First-principles data

trigonal K2BaBi3O9 in P-3m1, No. 164, (01-12) facet by DFT-r2SCAN => work function 5.7 eV